First-principles data

| formula | system | functional | remark | result |
|---|---|---|---|---|
| isolated neutral Ar–Se diatomic system | lowest electronic state found, relative to the separate atoms | scalar-relativistic PBE0 | not checked against measurements | two-body interaction energy at 1.1 Å separation 75.79 eV; two-body interaction energy at 1.2 Å separation 49.58 eV; two-body interaction energy at 1.3 Å separation 32.33 eV; two-body interaction energy at 1.4 Å separation 21.08 eV; two-body interaction energy at 1.5 Å separation 13.80 eV; two-body interaction energy at 1.6 Å separation 9.091 eV |
| isolated neutral Sc–Lu diatomic system | lowest electronic state found, relative to the separate atoms | scalar-relativistic MP2 | not checked against measurements | two-body interaction energy at 2.2 Å separation 0.066 eV |
| isolated Ru⁰–Ru⁰ atom pair | lowest electronic state found, relative to the separate atoms | scalar-relativistic LDA | not checked against measurements | two-body interaction energy at 0.3 Å separation 11314.7 eV; two-body interaction energy at 0.35 Å separation 7771.2 eV; two-body interaction energy at 0.4 Å separation 5371.8 eV; two-body interaction energy at 0.45 Å separation 3791.0 eV; two-body interaction energy at 0.5 Å separation 2767.9 eV; two-body interaction energy at 0.6 Å separation 1573.4 eV |
| isolated neutral Ar–Os diatomic system | lowest electronic state found, relative to the separate atoms | scalar-relativistic ωB97M-V | not checked against measurements | two-body interaction energy at 0.3 Å separation 7907.5 eV; two-body interaction energy at 0.35 Å separation 5294.4 eV; two-body interaction energy at 0.4 Å separation 3656.1 eV; two-body interaction energy at 0.45 Å separation 2573.0 eV; two-body interaction energy at 0.5 Å separation 1851.5 eV; two-body interaction energy at 0.6 Å separation 1026.7 eV |
| isolated neutral Cl–Rb diatomic system | lowest electronic state found, relative to the separate atoms | scalar-relativistic Hartree-Fock | not checked against measurements | two-body interaction energy at 1.8 Å separation 7.163 eV; two-body interaction energy at 2 Å separation 1.896 eV; two-body interaction energy at 2.2 Å separation -0.957 eV |
| isolated neutral Cd–Re diatomic system | lowest electronic state found, relative to the separate atoms | scalar-relativistic Hartree-Fock | not checked against measurements; lacks spin-orbit coupling, which matters here | two-body interaction energy at 1.8 Å separation 13.24 eV; two-body interaction energy at 2 Å separation 6.756 eV; two-body interaction energy at 2.2 Å separation 3.559 eV; two-body interaction energy at 2.4 Å separation 1.971 eV; two-body interaction energy at 2.6 Å separation 1.172 eV; two-body interaction energy at 2.8 Å separation 0.678 eV |
| isolated neutral Se–Br diatomic system | lowest electronic state found, relative to the separate atoms | scalar-relativistic r2SCAN | not checked against measurements | two-body interaction energy at 1.3 Å separation 40.01 eV; two-body interaction energy at 1.4 Å separation 25.04 eV; two-body interaction energy at 1.5 Å separation 14.98 eV; two-body interaction energy at 1.6 Å separation 8.282 eV; two-body interaction energy at 1.8 Å separation 1.064 eV; two-body interaction energy at 2 Å separation -1.756 eV |
| isolated neutral Li–Mo diatomic system | lowest electronic state found, relative to the separate atoms | scalar-relativistic r2SCAN | not checked against measurements | two-body interaction energy at 0.1 Å separation 8639.1 eV; two-body interaction energy at 0.125 Å separation 5964.3 eV; two-body interaction energy at 0.15 Å separation 4314.7 eV; two-body interaction energy at 0.2 Å separation 2515.8 eV; two-body interaction energy at 0.25 Å separation 1633.1 eV; two-body interaction energy at 0.3 Å separation 1124.8 eV |
| isolated neutral Hf–Re diatomic system | lowest electronic state found, relative to the separate atoms | scalar-relativistic r2SCAN | not checked against measurements; lacks spin-orbit coupling, which matters here | two-body interaction energy at 1.8 Å separation -0.407 eV; two-body interaction energy at 2 Å separation -3.040 eV |
| isolated neutral Ag–Bi diatomic system | lowest electronic state found, relative to the separate atoms | scalar-relativistic MP2 | not checked against measurements | two-body interaction energy at 0.6 Å separation 2458.9 eV; two-body interaction energy at 0.7 Å separation 1426.8 eV; two-body interaction energy at 0.8 Å separation 849.6 eV; two-body interaction energy at 0.9 Å separation 525.5 eV; two-body interaction energy at 1 Å separation 334.9 eV; two-body interaction energy at 1.1 Å separation 217.5 eV |
| isolated neutral Zr–I diatomic system | lowest electronic state found, relative to the separate atoms | scalar-relativistic r2SCAN | not checked against measurements; r2SCAN's free Zr atom has a configuration that isn't the lowest in CCSD(T) | two-body interaction energy at 1.1 Å separation 178.6 eV; two-body interaction energy at 1.2 Å separation 122.9 eV; two-body interaction energy at 1.3 Å separation 84.89 eV; two-body interaction energy at 1.4 Å separation 58.46 eV; two-body interaction energy at 1.5 Å separation 39.74 eV; two-body interaction energy at 1.6 Å separation 26.47 eV |
| isolated neutral Ne–Cs diatomic system | lowest electronic state found, relative to the separate atoms | scalar-relativistic r2SCAN | not checked against measurements | two-body interaction energy at 0.2 Å separation 9724.2 eV; two-body interaction energy at 0.25 Å separation 5993.0 eV; two-body interaction energy at 0.3 Å separation 3981.2 eV; two-body interaction energy at 0.4 Å separation 1975.0 eV; two-body interaction energy at 0.45 Å separation 1428.8 eV; two-body interaction energy at 0.5 Å separation 1057.7 eV |